Simulation summary

DFT-r2SCAN gives Sr3SeO6 in Cc a mean Sr Bader volume of 16.0 Å3, a mean Se Bader volume of 6.3 Å3 and a mean O Bader volume of 13.4 Å3.
r2SCAN+rVV10 gives CuSrKBr4 in P21/m an electron effective mass of 0.35 mₑ.
DFT-r2SCAN gives AlGa2Cu2Sr in Cmcm a Sr 4d projected DOS at the Fermi level (states/eV per Sr atom) of 0.29, a Cu 3d projected DOS at the Fermi level (states/eV per Cu atom) of 0.064, a Ga 4s projected DOS at the Fermi level (states/eV per Ga atom) of 0.019, a Ga 4p projected DOS at the Fermi level (states/eV per Ga atom) of 0.25 and an Al 3p projected DOS at the Fermi level (states/eV per Al atom) of 0.12.
DFT-r2SCAN predicts that Be2Tl3NaF8 in P-3m1 has a number of electrons in occupied 6s states per Tl atom of 1.8, a band center ε_6s − E_VBM of occupied Tl states of -1.84 eV, a number of electrons in occupied 6p states per Tl atom of 0.4, a band center ε_6p − E_VBM of occupied Tl states of -3.16 eV, a number of electrons in occupied 2p states per F atom of 5.6 and a band center ε_2p − E_VBM of occupied F states of -2.90 eV.